{"formula": "Lu3Zr", "sg": "Pm-3m, #221", "xc": "PBEsol", "polarization-averaged intraband plasma energy [eV]": 3.279, "orientation-averaged ρλ product [10⁻¹⁶ Ω m²]": 13.90, "isotropic Poisson ratio (VRH)": 0.259, "longitudinal acoustic velocity (polycrystalline average) [km s⁻¹]": 3.210, "S-wave velocity of the polycrystalline material [km s⁻¹]": 1.830, "elastic Debye temperature θ_D [K]": 205.6}
{"formula": "Ga2NP", "sg": "P3m1", "case": "+2.4% biaxial strain in the (10-10) plane, other dimensions held", "xc": "r2SCAN", "polarization-averaged intraband plasma energy [eV]": 1.540, "orientation-averaged ρλ product [10⁻¹⁶ Ω m²]": 106.7, "elastic strain energy [meV/atom]": 15.41, "average in-plane normal stress (+ tensile, − compressive) [GPa]": 6.235}
{"formula": "Cu2Ga2LuZr", "sg": "P-6m2, #187", "xc": "PBEsol", "remark": "doubtful: two programs disagree under PBEsol", "polarization-averaged intraband plasma energy [eV]": 3.483, "free-carrier plasma energy in the c direction [eV]": 3.760, "orientation-averaged ρλ product [10⁻¹⁶ Ω m²]": 13.92, "ρλ product along [001] [10⁻¹⁶ Ω m²]": 10.17}
{"formula": "InVZr2", "sg": "P4/mmm, #123", "case": "lattice fixed to that of Zr2TaIn", "xc": "r2SCAN", "remark": "doubtful", "polarization-averaged intraband plasma energy [eV]": 3.094, "in-plane Drude plasma frequency [eV]": 3.342, "free-carrier plasma energy in the c direction [eV]": 2.526, "orientation-averaged ρλ product [10⁻¹⁶ Ω m²]": 20.38, "resistivity–mean free path product in the basal plane [10⁻¹⁶ Ω m²]": 17.65, "ρλ product along [001] [10⁻¹⁶ Ω m²]": 29.51}
{"formula": "TaCuGe", "sg": "P63/mmc", "xc": "PBEsol", "polarization-averaged intraband plasma energy [eV]": 4.206, "in-plane Drude plasma frequency [eV]": 3.424, "free-carrier plasma energy in the c direction [eV]": 5.443, "orientation-averaged ρλ product [10⁻¹⁶ Ω m²]": 12.03, "resistivity–mean free path product in the basal plane [10⁻¹⁶ Ω m²]": 15.06, "ρλ product along [001] [10⁻¹⁶ Ω m²]": 8.573}
{"formula": "CRu3Ti", "sg": "Pm-3m, #221", "xc": "PBEsol", "polarization-averaged intraband plasma energy [eV]": 4.090, "orientation-averaged ρλ product [10⁻¹⁶ Ω m²]": 16.34, "isotropic Poisson ratio (VRH)": 0.239, "longitudinal acoustic velocity (polycrystalline average) [km s⁻¹]": 7.532, "S-wave velocity of the polycrystalline material [km s⁻¹]": 4.413, "elastic Debye temperature θ_D [K]": 626.0}
{"formula": "Zn3Ag", "sg": "P-6m2", "xc": "r2SCAN", "polarization-averaged intraband plasma energy [eV]": 8.229, "in-plane Drude plasma frequency [eV]": 8.139, "free-carrier plasma energy in the c direction [eV]": 8.405, "orientation-averaged ρλ product [10⁻¹⁶ Ω m²]": 9.936, "resistivity–mean free path product in the basal plane [10⁻¹⁶ Ω m²]": 9.633, "ρλ product along [001] [10⁻¹⁶ Ω m²]": 10.60}
{"formula": "Zn2InSb2", "sg": "P-3m1", "xc": "PBEsol", "polarization-averaged intraband plasma energy [eV]": 4.729, "in-plane Drude plasma frequency [eV]": 5.040, "free-carrier plasma energy in the c direction [eV]": 4.037, "orientation-averaged ρλ product [10⁻¹⁶ Ω m²]": 19.23, "resistivity–mean free path product in the basal plane [10⁻¹⁶ Ω m²]": 17.16, "ρλ product along [001] [10⁻¹⁶ Ω m²]": 25.34}
{"formula": "Al2BaGa2Sr", "sg": "P4mm, #99", "xc": "r2SCAN", "polarization-averaged intraband plasma energy [eV]": 2.467, "in-plane Drude plasma frequency [eV]": 2.964, "free-carrier plasma energy in the c direction [eV]": 0.825, "orientation-averaged ρλ product [10⁻¹⁶ Ω m²]": 56.30, "resistivity–mean free path product in the basal plane [10⁻¹⁶ Ω m²]": 39.90, "ρλ product along [001] [10⁻¹⁶ Ω m²]": 317.0}
{"formula": "PdV", "sg": "P4/nmm, #129", "xc": "PBEsol", "polarization-averaged intraband plasma energy [eV]": 4.904, "in-plane Drude plasma frequency [eV]": 5.521, "orientation-averaged ρλ product [10⁻¹⁶ Ω m²]": 8.434, "resistivity–mean free path product in the basal plane [10⁻¹⁶ Ω m²]": 6.600, "ρλ product along [001] [10⁻¹⁶ Ω m²]": 18.98}
{"formula": "IrY", "sg": "P63/mmc, #194", "xc": "PBEsol", "remark": "doubtful: two programs disagree under PBEsol", "polarization-averaged intraband plasma energy [eV]": 4.997}
{"formula": "WAl3", "sg": "P4/mmm", "xc": "PBEsol", "polarization-averaged intraband plasma energy [eV]": 6.899, "in-plane Drude plasma frequency [eV]": 7.434, "free-carrier plasma energy in the c direction [eV]": 5.680, "orientation-averaged ρλ product [10⁻¹⁶ Ω m²]": 8.757, "resistivity–mean free path product in the basal plane [10⁻¹⁶ Ω m²]": 7.736, "ρλ product along [001] [10⁻¹⁶ Ω m²]": 11.90}
{"formula": "BaYAu2", "sg": "P4/mmm", "case": "on the lattice of BaCaAu2", "xc": "PBEsol", "polarization-averaged intraband plasma energy [eV]": 4.590, "in-plane Drude plasma frequency [eV]": 4.580, "free-carrier plasma energy in the c direction [eV]": 4.611, "orientation-averaged ρλ product [10⁻¹⁶ Ω m²]": 12.90, "resistivity–mean free path product in the basal plane [10⁻¹⁶ Ω m²]": 12.63, "ρλ product along [001] [10⁻¹⁶ Ω m²]": 13.49}
{"formula": "C2GeSi2Sn", "sg": "P3m1, #156", "xc": "PBEsol", "remark": "doubtful", "polarization-averaged intraband plasma energy [eV]": 3.362, "in-plane Drude plasma frequency [eV]": 3.737, "free-carrier plasma energy in the c direction [eV]": 2.443}
{"formula": "HfN3TiW", "sg": "I4mm, #107", "xc": "PBEsol", "polarization-averaged intraband plasma energy [eV]": 7.334, "in-plane Drude plasma frequency [eV]": 8.867, "free-carrier plasma energy in the c direction [eV]": 2.034, "orientation-averaged ρλ product [10⁻¹⁶ Ω m²]": 6.863, "resistivity–mean free path product in the basal plane [10⁻¹⁶ Ω m²]": 4.827, "ρλ product along [001] [10⁻¹⁶ Ω m²]": 43.91}
{"formula": "LaSiZr", "sg": "P4/nmm, #129", "xc": "PBEsol", "polarization-averaged intraband plasma energy [eV]": 2.927, "in-plane Drude plasma frequency [eV]": 3.158, "free-carrier plasma energy in the c direction [eV]": 2.398, "orientation-averaged ρλ product [10⁻¹⁶ Ω m²]": 15.01, "resistivity–mean free path product in the basal plane [10⁻¹⁶ Ω m²]": 12.86, "ρλ product along [001] [10⁻¹⁶ Ω m²]": 22.54}
{"formula": "L12 Ni3Sn", "sg": "Pm-3m", "xc": "r2SCAN", "remark": "doubtful: two programs disagree under PBEsol", "polarization-averaged intraband plasma energy [eV]": 1.705}
{"formula": "Ti2Ru", "sg": "Cmcm", "xc": "PBEsol", "remark": "doubtful", "polarization-averaged intraband plasma energy [eV]": 4.220}
{"formula": "AlBaCuSi2", "sg": "I-4m2, #119", "xc": "r2SCAN", "remark": "doubtful: two programs disagree under PBEsol", "polarization-averaged intraband plasma energy [eV]": 3.307}
{"formula": "Al2InSn", "sg": "Fm-3m, #225", "case": "lattice fixed to that of InGa2Sn", "xc": "r2SCAN", "polarization-averaged intraband plasma energy [eV]": 11.72, "orientation-averaged ρλ product [10⁻¹⁶ Ω m²]": 5.833}
{"formula": "InLaO", "sg": "P4/nmm, #129", "xc": "r2SCAN", "polarization-averaged intraband plasma energy [eV]": 4.377, "in-plane Drude plasma frequency [eV]": 5.287, "free-carrier plasma energy in the c direction [eV]": 1.249, "orientation-averaged ρλ product [10⁻¹⁶ Ω m²]": 18.08, "resistivity–mean free path product in the basal plane [10⁻¹⁶ Ω m²]": 12.74, "ρλ product along [001] [10⁻¹⁶ Ω m²]": 111.4}
{"formula": "ThSi2-type BaGe2", "xc": "r2SCAN", "remark": "doubtful", "polarization-averaged intraband plasma energy [eV]": 2.666, "in-plane Drude plasma frequency [eV]": 2.881, "free-carrier plasma energy in the c direction [eV]": 2.174}
{"formula": "AlBaSiSrZn2", "sg": "P3m1, #156", "xc": "r2SCAN", "remark": "doubtful", "polarization-averaged intraband plasma energy [eV]": 3.533, "in-plane Drude plasma frequency [eV]": 4.306, "free-carrier plasma energy in the c direction [eV]": 0.601, "ρλ product along [001] [10⁻¹⁶ Ω m²]": 290.1}
{"formula": "Ba3In2Zn", "sg": "P4/mmm, #123", "xc": "r2SCAN", "polarization-averaged intraband plasma energy [eV]": 3.946}